TiRuRhGa (F-43m), (111)-oriented surface, top layer half a layer of Rh, then Ti; r²SCAN; workfunction: 4.03 eV
Ti$_3$TaAl$_2$ (P-3m1), (0001)-oriented surface, top layer half a layer of Ti, then Al; r²SCAN; surface relaxation Δz of the outer Ti atoms (relative to the slab center, outward positive): -0.19 Å
Ag$_2$CuAsS$_4$ (I-4), (001)-oriented surface, top layer Ag (out of AgCu), then 2 S, from the bulk band edges; r²SCAN; EA: 4.52 eV
Ir (P63/mmc), (10-10) surface, ending in Ir over 2 Ir; r²SCAN; surface relaxation Δz of the outer Ir atoms (relative to the slab center, outward positive): -0.16 Å
chalcopyrite CdSnAs2 (I-42d), Cd vacancy, in the growth that favours it most; r2SCAN+rVV10 with HSE06 band edges; E$_{form}$ (E$_F$ at midgap): 1.80 eV
Y-124 (Ba$_2$YCu$_4$O$_8$) (Cmmm), (110)-oriented surface, top layer CuO, then O; r²SCAN; workfunction: 4.64 eV
Sr$_3$AlAs$_3$ (Cmce), Mg$_{Al}$; r2SCAN+rVV10 with HSE06 band edges (remark: further charges may be stable); charge-state transition level (-1/0) referenced to the VBM: 0.23 eV; charge-state transition level (-1/0) under the CBM: 1.36 eV
Ag$_2$Zr(SeO$_3$)$_2$F$_2$ (Cmce), Cl$_{O}$, 8f site, fractional coordinates 0, 0.24, 0.92; r2SCAN with HSE06 band edges; no. of unpaired electrons for defect charge +1: 0.00; no. of unpaired electrons for defect charge 0: 1; no. of unpaired electrons for defect charge -1: 0.00
ScCr$_6$Ge$_6$ (Amm2), (011)-oriented surface, top layer 2 Ge, then Sc and, on the other side, top layer 2 Ge, then 2 Cr; r²SCAN; average surface energy: 1.31 J/m2; tensile surface stress averaged over both faces and all in-plane directions: 0.1 N/m
NbBSe (R-3m); r2SCAN+rVV10; calculated E$_{gap}$: 0.00 eV
AlSb$_{1-x}$As$_x$ (x = 0.745) (F-43m), disordered solid solution; r2SCAN+rVV10; energy of mixing: 22.5 meV atom⁻¹; mixing enthalpy interaction parameter: 0.237 eV per shared site; volumetric mass density: 3.90 g/cc; (V − V$_{Vegard}$)/V$_{Vegard}$: -0.1 %
CsOH·2H$_2$O (Pca2$_1$), Ba$_{Cs}$, 4a position with (x, y, z) = (0.15, 0.4, 0.39); r2SCAN with HSE06 band edges (remark: further charges may be stable); charge-state transition level (0/+1) referenced to the VBM: 5.20 eV; charge-state transition level (0/+1) under the CBM: 1.23 eV
monoclinic hafnia, interstitial Ar (Ar$_{i}$) diffusion, q=0; HSE06 (remark: this method missed its lab check); diffusion barrier in the (1 0 0) plane: 2.53 eV
AgIrSbO$_6$ (P-31c), (0001)-oriented surface, top layer half a layer of Ag, then 3 O; r²SCAN; on-site magnetic moment μ of the outermost Ir atoms: 0.88 μB
barium ditelluride (BaTe$_2$) (I4/mcm), Vac$_{Te}$; r2SCAN+rVV10 with HSE06 band edges; no. of unpaired electrons for defect charge 0: 0.00; no. of unpaired electrons for defect charge -1: 1
c-silicon, O$_{i}$-Vac$_{Si}$ complex; HSE06; total spin moment for q = +1: 1 μB; total spin moment for q = 0: 0 μB; total spin moment for q = -1: 1 μB